DFT results

compound & case & method & remark & result \\
\hline
W 5-mer on clean Si(100) reconstructed p(2×2) with buckled dimers & minimum-energy configuration found, non-reacted with the surface & r²SCAN+rVV10 & this method missed its lab check; may include a change of the surface itself; an atom lies within the surface; a larger cell may hold a lower, longer shape; rests on an intact structure that is metastable against reacting with the surface; the flat form isn't level & average adatom–adatom binding energy per atom of the cluster, isolated-adatom reference (positive = attractive) 0.65 eV; adatom detachment energy (one atom, final state an isolated adatom) 0.41 eV \\
Ni_4 cluster adsorbed on Ti(0001) & minimum-energy configuration found, non-reacted with the surface & RPBE & the same calculation in r2SCAN+rVV10 missed its lab check; the slab's magnetism may be an artefact; a cluster changed between flat and heaped in this method & average adatom–adatom binding energy per atom of the cluster, isolated-adatom reference (positive = attractive) 0.15 eV; adatom detachment energy (one atom, final state an isolated adatom) 0.24 eV; formation energy per atom with respect to bulk metal -0.40 eV; per-atom atomisation energy of the adsorbed cluster into gas-phase atoms, leaving the clean slab 4.53 eV; fragmentation energy, N → 2 + 2 atoms, both fragments adsorbed 0.34 eV \\
Co_6 cluster on an h-BN monolayer & minimum-energy configuration found, non-reacted with the surface & r²SCAN+rVV10 & this method missed its lab check & average adatom–adatom binding energy per atom of the cluster, isolated-adatom reference (positive = attractive) 1.85 eV; adatom detachment energy (one atom, final state an isolated adatom) 3.05 eV; per-atom atomisation energy of the adsorbed cluster into gas-phase atoms, leaving the clean slab 2.60 eV; fragmentation energy, N → 4 + 2 atoms, both fragments adsorbed 3.89 eV; fragmentation energy, N → 3 + 3 atoms, both fragments adsorbed 4.52 eV \\
cluster of 3 Au atoms on pristine, unpassivated wurtzite ZnO(10-10) & minimum-energy configuration found, non-reacted with the surface & r²SCAN+rVV10 & this method missed its lab check; the flat form isn't level & average adatom–adatom binding energy per atom of the cluster, isolated-adatom reference (positive = attractive) 0.76 eV; adatom detachment energy (one atom, final state an isolated adatom) 0.52 eV; formation energy per atom with respect to bulk metal 1.29 eV; per-atom atomisation energy of the adsorbed cluster into gas-phase atoms, leaving the clean slab 2.53 eV \\
adsorbed Cu cluster of 3 atoms on alpha-cristobalite SiO2 (101) having 4.9 Si-H sites per nm² & minimum-energy configuration found, non-reacted with the surface & r²SCAN+rVV10 & this method missed its lab check; rests on an intact structure that is metastable against reacting with the surface; the flat form may be barely stable, or a saddle & average adatom–adatom binding energy per atom of the cluster, isolated-adatom reference (positive = attractive) 1.40 eV; adatom detachment energy (one atom, final state an isolated adatom) 1.55 eV; formation energy per atom with respect to bulk metal 2.39 eV; per-atom atomisation energy of the adsorbed cluster into gas-phase atoms, leaving the clean slab 1.75 eV \\
Bi_3 on Ru(0001)-(2×2)-O (0.25 ML, hcp sites) & minimum-energy configuration found, non-reacted with the surface & r²SCAN+rVV10 & this method missed its lab check; the slab's magnetism may be an artefact & average adatom–adatom binding energy per atom of the cluster, isolated-adatom reference (positive = attractive) -0.04 eV; adatom detachment energy (one atom, final state an isolated adatom) 0.14 eV; per-atom atomisation energy of the adsorbed cluster into gas-phase atoms, leaving the clean slab 3.69 eV \\
3-atom tungsten nucleus on the clean TiN(100) surface & minimum-energy configuration found, non-reacted with the surface & r²SCAN+rVV10 & this method missed its lab check & average adatom–adatom binding energy per atom of the cluster, isolated-adatom reference (positive = attractive) 1.79 eV; adatom detachment energy (one atom, final state an isolated adatom) 2.63 eV; formation energy per atom with respect to bulk metal 3.29 eV; per-atom atomisation energy of the adsorbed cluster into gas-phase atoms, leaving the clean slab 5.06 eV \\
Al4 cluster adsorbed on monolayer WS2 & minimum-energy configuration found, non-reacted with the surface & HSE06+D3(BJ)//r²SCAN+rVV10 & the same calculation in r2SCAN+rVV10 missed its lab check; the program warned about an electronic state & average adatom–adatom binding energy per atom of the cluster, isolated-adatom reference (positive = attractive) 0.92 eV \\
Ir6 cluster adsorbed on clean alpha-Al2O3(0001) & minimum-energy configuration found, non-reacted with the surface & HSE06+D3(BJ)//r²SCAN+rVV10 & the same calculation in r2SCAN+rVV10 missed its lab check; the flat form isn't level & average adatom–adatom binding energy per atom of the cluster, isolated-adatom reference (positive = attractive) 2.50 eV; per-atom atomisation energy of the adsorbed cluster into gas-phase atoms, leaving the clean slab 4.54 eV; fragmentation energy, N → 4 + 2 atoms, both fragments adsorbed 3.74 eV \\
Pt_4 cluster adsorbed on Cu(100) & minimum-energy configuration found, non-reacted with the surface & RPBE & the same calculation in r2SCAN+rVV10 missed its lab check; a larger cell may hold a lower, longer shape & average adatom–adatom binding energy per atom of the cluster, isolated-adatom reference (positive = attractive) 0.18 eV; adatom detachment energy (one atom, final state an isolated adatom) 0.05 eV; formation energy per atom with respect to bulk metal 0.26 eV; per-atom atomisation energy of the adsorbed cluster into gas-phase atoms, leaving the clean slab 4.57 eV; fragmentation energy, N → 2 + 2 atoms, both fragments adsorbed 0.48 eV \\
Au_5/β-Si3N4(0001) (bare surface) & minimum-energy configuration found, non-reacted with the surface & DFT-PBEsol & the same calculation in r2SCAN+rVV10 missed its lab check; the surface is metastable, as it has a lower form & average adatom–adatom binding energy per atom of the cluster, isolated-adatom reference (positive = attractive) 0.68 eV; adatom detachment energy (one atom, final state an isolated adatom) 0.69 eV; formation energy per atom with respect to bulk metal 0.38 eV; per-atom atomisation energy of the adsorbed cluster into gas-phase atoms, leaving the clean slab 3.36 eV; fragmentation energy, N → 3 + 2 atoms, both fragments adsorbed 0.18 eV \\
a 4-atom Mo cluster on Mo(110) & lowest form found, unreacted with the surface & r²SCAN+rVV10 & this method missed its lab check & average adatom–adatom binding energy per atom of the cluster, isolated-adatom reference (positive = attractive) 0.41 eV; adatom detachment energy (one atom, final state an isolated adatom) 0.82 eV; formation energy per atom with respect to bulk metal 0.73 eV; per-atom atomisation energy of the adsorbed cluster into gas-phase atoms, leaving the clean slab 5.26 eV; fragmentation energy, N → 2 + 2 atoms, both fragments adsorbed 0.87 eV \\
W cluster with 6 atoms on a free-standing MoS2 single layer containing V_S at one in 16 top S sites & minimum-energy configuration found, non-reacted with the surface & DFT-PBEsol & the same calculation in r2SCAN+rVV10 missed its lab check; each separated part has a vacancy of its own & average adatom–adatom binding energy per atom of the cluster, isolated-adatom reference (positive = attractive) 1.00 eV \\
a 2-atom Al cluster on Al(111) & lowest form found, unreacted with the surface & RPBE & the same calculation in r2SCAN+rVV10 missed its lab check & average adatom–adatom binding energy per atom of the cluster, isolated-adatom reference (positive = attractive) 0.17 eV; adatom detachment energy (one atom, final state an isolated adatom) 0.35 eV; formation energy per atom with respect to bulk metal 0.53 eV; per-atom atomisation energy of the adsorbed cluster into gas-phase atoms, leaving the clean slab 2.63 eV \\
a 5-atom W cluster on bare AlN(10-10) & lowest form found, unreacted with the surface & rev-vdW-DF2 & the same calculation in r2SCAN+rVV10 missed its lab check; a larger cell may hold a lower, longer shape & average adatom–adatom binding energy per atom of the cluster, isolated-adatom reference (positive = attractive) 2.45 eV; adatom detachment energy (one atom, final state an isolated adatom) 3.61 eV; formation energy per atom with respect to bulk metal 2.53 eV; per-atom atomisation energy of the adsorbed cluster into gas-phase atoms, leaving the clean slab 6.20 eV; fragmentation energy, N → 3 + 2 atoms, both fragments adsorbed 2.89 eV \\
6-atom Cu cluster on bare bixbyite In2O3(111) & minimum-energy configuration found, non-reacted with the surface & DFT-PBEsol & the same calculation in r2SCAN+rVV10 missed its lab check & average adatom–adatom binding energy per atom of the cluster, isolated-adatom reference (positive = attractive) 0.08 eV; adatom detachment energy (one atom, final state an isolated adatom) 0.46 eV; formation energy per atom with respect to bulk metal 0.97 eV; per-atom atomisation energy of the adsorbed cluster into gas-phase atoms, leaving the clean slab 3.11 eV; fragmentation energy, N → 3 + 3 atoms, both fragments adsorbed 0.81 eV \\
a 4-atom Cu cluster on bare θ-TaN(0001), ending in Ta & lowest form found, unreacted with the surface & RPBE & the same calculation in r2SCAN+rVV10 missed its lab check & average adatom–adatom binding energy per atom of the cluster, isolated-adatom reference (positive = attractive) 0.10 eV; adatom detachment energy (one atom, final state an isolated adatom) 0.16 eV; formation energy per atom with respect to bulk metal -0.35 eV; per-atom atomisation energy of the adsorbed cluster into gas-phase atoms, leaving the clean slab 3.39 eV; fragmentation energy, N → 2 + 2 atoms, both fragments adsorbed 0.27 eV \\
a 3-atom Al cluster on bare MgO(100) & lowest form found, unreacted with the surface & DFT-PBEsol & the same calculation in r2SCAN+rVV10 missed its lab check & average adatom–adatom binding energy per atom of the cluster, isolated-adatom reference (positive = attractive) 0.92 eV; adatom detachment energy (one atom, final state an isolated adatom) 1.37 eV; formation energy per atom with respect to bulk metal 1.49 eV; per-atom atomisation energy of the adsorbed cluster into gas-phase atoms, leaving the clean slab 2.32 eV \\
Zn4 cluster adsorbed on monolayer WSe2 & minimum-energy configuration found, non-reacted with the surface & DFT-PBEsol & the same calculation in r2SCAN+rVV10 missed its lab check & average adatom–adatom binding energy per atom of the cluster, isolated-adatom reference (positive = attractive) 0.34 eV; adatom detachment energy (one atom, final state an isolated adatom) 0.51 eV; formation energy per atom with respect to bulk metal 1.11 eV; per-atom atomisation energy of the adsorbed cluster into gas-phase atoms, leaving the clean slab 0.48 eV; fragmentation energy, N → 2 + 2 atoms, both fragments adsorbed 0.85 eV \\
Ag4 adsorbed on single-layer 1T-HfS2 & minimum-energy configuration found, non-reacted with the surface & r²SCAN+rVV10 & this method missed its lab check & average adatom–adatom binding energy per atom of the cluster, isolated-adatom reference (positive = attractive) 0.44 eV; adatom detachment energy (one atom, final state an isolated adatom) 0.55 eV; formation energy per atom with respect to bulk metal 1.25 eV; per-atom atomisation energy of the adsorbed cluster into gas-phase atoms, leaving the clean slab 1.92 eV; fragmentation energy, N → 2 + 2 atoms, both fragments adsorbed 1.82 eV \\
Pt_3 on clean tetragonal W2N(001) (β-Mo2N structure) & minimum-energy configuration found, non-reacted with the surface & r²SCAN+rVV10 & this method missed its lab check; a much lower form may have been missed; rests on an intact structure that is metastable against reacting with the surface; the slab's magnetism may be an artefact; the surface is metastable, as it has a lower form; the flat form isn't level & average adatom–adatom binding energy per atom of the cluster, isolated-adatom reference (positive = attractive) -0.28 eV; adatom detachment energy (one atom, final state an isolated adatom) 0.50 eV; formation energy per atom with respect to bulk metal -0.20 eV; per-atom atomisation energy of the adsorbed cluster into gas-phase atoms, leaving the clean slab 6.31 eV \\
Cu_6 cluster adsorbed on Ag(111) & minimum-energy configuration found, non-reacted with the surface & DFT-PBEsol & the same calculation in r2SCAN+rVV10 missed its lab check & average adatom–adatom binding energy per atom of the cluster, isolated-adatom reference (positive = attractive) 0.49 eV; adatom detachment energy (one atom, final state an isolated adatom) 0.68 eV; formation energy per atom with respect to bulk metal 0.84 eV; per-atom atomisation energy of the adsorbed cluster into gas-phase atoms, leaving the clean slab 3.24 eV; fragmentation energy, N → 4 + 2 atoms, both fragments adsorbed 1.09 eV; fragmentation energy, N → 3 + 3 atoms, both fragments adsorbed 1.22 eV \\
Ti_3 cluster adsorbed on W(110) & minimum-energy configuration found, non-reacted with the surface & r²SCAN+rVV10 & this method missed its lab check & average adatom–adatom binding energy per atom of the cluster, isolated-adatom reference (positive = attractive) 0.11 eV; adatom detachment energy (one atom, final state an isolated adatom) 0.30 eV; formation energy per atom with respect to bulk metal -0.38 eV; per-atom atomisation energy of the adsorbed cluster into gas-phase atoms, leaving the clean slab 5.25 eV \\
Co_2 cluster adsorbed on Ta(110) & minimum-energy configuration found, non-reacted with the surface & RPBE & the same calculation in r2SCAN+rVV10 missed its lab check; its magnetic state differs between methods & average adatom–adatom binding energy per atom of the cluster, isolated-adatom reference (positive = attractive) -0.05 eV; adatom detachment energy (one atom, final state an isolated adatom) -0.11 eV; formation energy per atom with respect to bulk metal 0.03 eV; per-atom atomisation energy of the adsorbed cluster into gas-phase atoms, leaving the clean slab 4.32 eV \\
supported Mo_4 cluster on bare WC(0001), W-terminated & minimum-energy configuration found, non-reacted with the surface & r²SCAN+rVV10 & this method missed its lab check & average adatom–adatom binding energy per atom of the cluster, isolated-adatom reference (positive = attractive) 0.47 eV; adatom detachment energy (one atom, final state an isolated adatom) 1.08 eV; formation energy per atom with respect to bulk metal 0.94 eV; per-atom atomisation energy of the adsorbed cluster into gas-phase atoms, leaving the clean slab 5.05 eV; fragmentation energy, N → 2 + 2 atoms, both fragments adsorbed 1.48 eV \\
Mg_4/graphene & minimum-energy configuration found, non-reacted with the surface & rev-vdW-DF2 & the same calculation in r2SCAN+rVV10 missed its lab check; a larger cell may hold a lower, longer shape & average adatom–adatom binding energy per atom of the cluster, isolated-adatom reference (positive = attractive) 0.22 eV; adatom detachment energy (one atom, final state an isolated adatom) 0.65 eV; formation energy per atom with respect to bulk metal 1.00 eV; per-atom atomisation energy of the adsorbed cluster into gas-phase atoms, leaving the clean slab 0.37 eV; fragmentation energy, N → 2 + 2 atoms, both fragments adsorbed 0.74 eV \\
rhodium cluster (n = 4) on a bare monoclinic-phase HfO2(-111) substrate & minimum-energy configuration found, non-reacted with the surface & r²SCAN+rVV10 & this method missed its lab check; rests on an intact structure that is metastable against reacting with the surface & average adatom–adatom binding energy per atom of the cluster, isolated-adatom reference (positive = attractive) 1.04 eV; adatom detachment energy (one atom, final state an isolated adatom) 1.65 eV \\
a 5-atom Mo cluster on bare TaC(100) & lowest form found, unreacted with the surface & RPBE & the same calculation in r2SCAN+rVV10 missed its lab check & average adatom–adatom binding energy per atom of the cluster, isolated-adatom reference (positive = attractive) 1.58 eV; adatom detachment energy (one atom, final state an isolated adatom) 1.44 eV; formation energy per atom with respect to bulk metal 1.27 eV; per-atom atomisation energy of the adsorbed cluster into gas-phase atoms, leaving the clean slab 4.38 eV; fragmentation energy, N → 3 + 2 atoms, both fragments adsorbed 2.35 eV \\
2-atom titanium nucleus on the clean ZrN(100) surface & minimum-energy configuration found, non-reacted with the surface & RPBE & the same calculation in r2SCAN+rVV10 missed its lab check & average adatom–adatom binding energy per atom of the cluster, isolated-adatom reference (positive = attractive) 0.57 eV; adatom detachment energy (one atom, final state an isolated adatom) 1.13 eV; formation energy per atom with respect to bulk metal 1.38 eV; per-atom atomisation energy of the adsorbed cluster into gas-phase atoms, leaving the clean slab 3.43 eV \\